Calculated properties

crystal, symmetry, case, functional, remark, result
zinc-blende InSb, -, Y substituting for In, r2SCAN+rVV10, -, "nearest-neighbor Y-Sb distance (charge state 0) 2.95 Å; Y displacement from the ideal lattice site, charge state 0 0.20 Å"
zinc-blende GaP, F-43m, "Na migration by the interstitial mechanism, path: the lowest for long-range travel, charge +1", DFT-r2SCAN, a rival form or path lies close; not checked against measurements, diffusion barrier at -1.5% volume change under isotropic (hydrostatic) strain 1.168 eV; diffusion barrier at +1.5% volume change under isotropic (hydrostatic) strain 1.085 eV; migration energy at -2% biaxial strain in the (001) plane for the most favorable orientation 1.184 eV; migration energy at +2% biaxial strain in the (001) plane for the most favorable orientation 1.058 eV; lowest migration barrier over all orientations with uniaxial stress along [110] giving -1% strain 1.106 eV; lowest migration barrier over all orientations with uniaxial stress along [110] giving +1% strain 1.077 eV
baddeleyite (ZrO2), -, "oxygen divacancy, lowest-energy structure taken separately for each charge", DFT-HSE06, not checked against measurements, defect relaxation volume in charge state +1 at EF = E_VBM -2.2 Å³; relaxation volume in charge state +1 with the Fermi level at the conduction band minimum -2.7 Å³
NiAs-type PtBi, -, "J ⟂ [-12-10] within the (10-11) surface plane, single crystal, Fuchs-Sondheimer-type diffuse surfaces with p = 0", r2SCAN + a Boltzmann size-effect model, not checked against measurements; its bulk resistivity comes from a calculation that missed its lab check, "ρ_film (5 nm, 295 K) 23.7 uOhm cm; ρ_film (10 nm, 295 K) 18.1 uOhm cm; ρ_film (20 nm, 295 K) 15.4 uOhm cm"
"AlN (wurtzite), Mg content 37.5% and Mo content 12.5% of cation sites", -, "σ = 0, single SQS configuration, Al24Mg18Mo6N48", r2SCAN+rVV10, not checked against measurements; an electronic state is unsure, a-axis lattice constant 3.265 Å; c 5.000 Å
amorphous SiO2 with 4.1 OH/nm², -, "reaction O-H* + HfCp2Cl2 → O-Hf(C5H5)2Cl* + HCl (HfCp2Cl2 = dichlorobis(cyclopentadienyl)hafnium) at a full inhibitor layer of (dimethylamino)trimethylsilane (bound by SiMe3(NMe2) + H* → SiC3H9* + C2H7N; 2.8 per nm²), simulation cell cross-section 1.45 nm²", ωB97M-V//r2SCAN+rVV10, not checked against measurements; one patch of a glass that a learned potential made; the slab has a lower form, reaction energy from the separated reactants to the adsorbed products 1.95 eV; reaction energy from the separated reactants to the separated products 1.81 eV
gaseous SnMe2F⁻, -, "singlet, anion of: fluorodimethyltin", ωB97X-D3(BJ), -, ZPE 1.938 eV
tetragonal GeO2, -, "Ge vacancy defect, charge -3, spin 1/2, about C1 symmetry, nucleus: O with 2 Ge at 1.77 to 1.78 Å, 2.79 Å from the atom with the most spin", DFT-HSE06, -, isotropic ¹⁷O HFCC -7.82 MHz; anisotropic part b of the ¹⁷O hyperfine interaction (A∥ = a_iso + 2b) -3.45 MHz; N↑ − N↓ in the atom's Voronoi cell 0.018 electrons; l = 0 projected spin population in the atom's PAW sphere 0.001 electrons; spin-up minus spin-down p occupation in the atom's PAW sphere 0.016 electrons
Cl/Mo(100) with 20.2 Cl atoms nm⁻² adsorbed on the originally clean surface, -, "reaction Cl(g) → Cl(surface), 0.79 nm^2 surface supercell", rev-vdW-DF2//r2SCAN+rVV10, "r2SCAN+rVV10 missed its lab check; a rebuilt layer, which a real surface needn't reach; its electronic state is in doubt; r2SCAN+rVV10's magnetism here may be an artefact", mean reaction energy between zero coverage and this coverage -3.21 eV
monoclinic polymorph of Hf0.5Zr0.5O2 (space group P21/c), -, "on a (001) polar-phase template at -1% epitaxial strain, in its own energetically favored orientation, one Hf16Zr16O64 quasirandom configuration", DFT-PBEsol, not checked against measurements, energy above the polar Pca2_1 film -48.0 meV per formula unit
substitutional defect Bi_O in an unsupported BiOCl sheet one monolayer thick, -, -, r2SCAN+rVV10, a further charge may be stable, thermodynamically stable charge state with the Fermi level at mid-gap 1 e
Y_Zr + V_O complex at the (010)-plane 180° domain wall in Pca2₁ orthorhombic ZrO2, -, "Pbca-like wall with tetragonal mode reversed and polar layers in registry, q = +1, defect pair at (0, 0, 0) and (0.25, -0.25, 0.25) in the nonpolar parent cell, 3-fold coordinated O site, one pair per 54 Å² of wall, wall motion with O passing through the cation plane", r2SCAN on r2SCAN+rVV10 geometries, not checked against measurements, energy barrier for moving the defect-free domain wall over the same wall area 0.688 eV
gas-phase reaction BMe2(NEtMe) → BHMe2 + MeN=CHMe, -, -, ωB97M(2)//PBE0-D3(BJ), not checked against measurements, "enthalpy of activation, ΔH‡, at T = 298 K for one step 231.7 kJ/mol"
"Sr-doped ferroelectric ZrO2 (Pca21, 6.25% cation substitution, 3.12% of O sites vacant for charge compensation) with dopants filling adjacent (001) cation planes one after another", -, "Zr30Sr2O62 periodic cell, no epitaxial constraint, relaxed lattice", DFT-PBEsol, -, "average clamped static dielectric constant 28.9; clamped static relative permittivity along a (long axis) 24.3; strain-clamped static dielectric constant εbb 28.8; static dielectric tensor component ε33 at fixed strain, with 3 along the polar axis c 33.6"
gaseous InMe(O2CH), -, name: (formato)(methyl)indium, binary-encounter-Bethe (BEB) theory on Hartree-Fock orbitals with an ωB97M-V threshold, not checked against measurements, total cross section for ionization by electron impact at 8 eV 0.0246 Å²; total cross section for ionization by electron impact at 10 eV 0.315 Å²; total cross section for ionization by electron impact at 12 eV 0.671 Å²; total cross section for ionization by electron impact at 15 eV 1.52 Å²; total cross section for ionization by electron impact at 20 eV 3.61 Å²; total cross section for ionization by electron impact at 30 eV 6.86 Å²
interstitial O in amorphous In-Zn oxide (In:Zn = 2:1), -, "at a site where it rests at charge 0 as a peroxide ion, with O bonded to In at 2.20 Å, In at 2.26 Å, and O bonded to In at 2.18 Å, In at 2.26 Å, In at 2.31 Å, Fermi level at the conduction band minimum, against ½O2", HSE06 (relaxed in HSE06), "a learned potential made the glass; not checked against measurements, and a related check on crystals missed; one site in one model; the glass itself moved as HSE06 relaxed it", charged-state formation energy (q = 0) 0.82 eV